First-principles data

MoC in No. 187, F interstitial (Fᵢ), p(HF) = p(H₂) = 1 bar, assuming no compound formation | r²SCAN+rVV10 on rescaled r²SCAN geometries (remark: not checked against measurements) | log₁₀ c_eq (dissolved F atoms per host atom, T = 100 °C) -69.0 | log₁₀ c_eq (dissolved F atoms per host atom, T = 400 °C) -40.3 | log₁₀ c_eq (dissolved F atoms per host atom, T = 800 °C) -26.9
Re in No. 194, F interstitial (Fᵢ), P_F₂ = 1 bar, solid solution only, compounds not considered | r²SCAN+rVV10 on rescaled r²SCAN geometries (remark: not checked against measurements) | log₁₀ c_eq (dissolved F atoms per host atom, T = 100 °C) -28.6 | log₁₀ c_eq (dissolved F atoms per host atom, T = 400 °C) -17.8 | log₁₀ c_eq (dissolved F atoms per host atom, T = 800 °C) -12.8
Ti₂AlC in No. 194, F interstitial (Fᵢ), p(HF) = p(H₂) = 1 bar, assuming no compound formation | r²SCAN+rVV10 on rescaled r²SCAN geometries (remark: not checked against measurements; beyond the dilute limit, so only a formal value) | log₁₀ c_eq (dissolved F atoms per host atom, T = 100 °C) 2.9 | log₁₀ c_eq (dissolved F atoms per host atom, T = 400 °C) -0.5 | log₁₀ c_eq (dissolved F atoms per host atom, T = 800 °C) -1.9